Simulation summary

Compound; Symmetry; Theory; Result
Ba7BrClF12; P-6, #174; r2SCAN with spin–orbit coupling; "energy separation between the VBM and the split-off band 0.41 eV; spin splitting ΔEVB 0.00 meV; spin-orbit-induced spin splitting in the conduction band 0.00 meV"
ordered InAs0.25P0.75; P-43m, #215; r2SCAN with spin–orbit coupling; "energy separation between the VBM and the split-off band 0.16 eV; spin splitting ΔEVB 0.00 meV; spin-orbit-induced spin splitting in the conduction band 0.00 meV"
Cs2CePd3F12; R-3m; r2SCAN with spin–orbit coupling; "energy separation between the VBM and the split-off band 0.28 eV; spin splitting ΔEVB 0.00 meV; spin-splitting parameter α of the valence band 0.00 eV Å; spin-orbit-induced spin splitting in the conduction band 0.00 meV; spin-splitting coefficient α for conduction electrons 0.00 eV Å"
YScF6; Fm-3m; r2SCAN with spin–orbit coupling; "energy separation between the VBM and the split-off band 0.032 eV; spin splitting ΔEVB 0.00 meV; spin-splitting parameter α of the valence band 0.00 eV Å; conduction-band spin-orbit splitting ΔSO 0.029 eV; spin-orbit-induced spin splitting in the conduction band 0.00 meV"
SrF2; P-62m; r2SCAN with spin–orbit coupling; "energy separation between the VBM and the split-off band 0.087 eV; spin splitting ΔEVB 0.00 meV; spin-orbit-induced spin splitting in the conduction band 0.00 meV"
strontium calcium oxide (Sr2CaO3); P-3m1, #164; r2SCAN with spin–orbit coupling; "energy separation between the VBM and the split-off band 0.054 eV; spin splitting ΔEVB 0.00 meV; spin-splitting parameter α of the valence band 0.00 eV Å; spin-orbit-induced spin splitting in the conduction band 0.00 meV; spin-splitting coefficient α for conduction electrons 0.00 eV Å"